We ran rev-vdW-DF2 on La4Y2O9 [P3m1] and found that its calculated bandgap is 3.87 eV. We ran hybrid DFT (HSE06) on LaAuZn2Ge [I4mm] and found that its calculated bandgap is 0.00 eV. When ZrTiPt₂Si₂ [P-4m2, No. 115] ((100)-plane biaxial strain: -2.4%) is calculated with DFT-PBEsol, the calculated bandgap is 0.87 eV. When Ru₂IrNi [Pmm2, No. 25] is calculated with rSCAN, the calculated bandgap is 0.00 eV.